formula & symmetry & theory & result & experiment \\
\hline
H1 S1 Th1 & #129 & DFT-PBEsol & V/N 15.9 A^3/atom & - \\
Sb1 Ta2 Ti3 & #164 & DFT-r2SCAN & ρ 9.74 g cm⁻³; energy of cohesion 5.61 eV per atom; electronic density of states at the Fermi level N(E$_F$) 0.485 per eV per atom & - \\
In3 Y4 Zr1 & #162 & DFT-r2SCAN & ρ 5.86 g cm⁻³; energy above the convex hull of competing phases 59 meV per atom; energy of cohesion 4.16 eV per atom & - \\
As2 Ba1 O8 Ti1 & #12 & DFT-HSE06 & theoretical E$_{gap}$ 4.35 eV & - \\
GeBrF & Pnma & r2SCAN+rVV10 & V/N 22.4 A^3/atom & - \\
spinel ZnCr$_2$Se$_4$ & - & r2SCAN+rVV10 & V/N 20.6 A^3/atom & - \\
CoSi & P-62m & DFT-r2SCAN & V/N 12.3 A^3/atom & - \\
O1 Zn1 & - & an optimally tuned hybrid with spin-orbit coupling & theoretical E$_{gap}$ 3.18 eV & band gap 3.37 eV (wurtzite) \\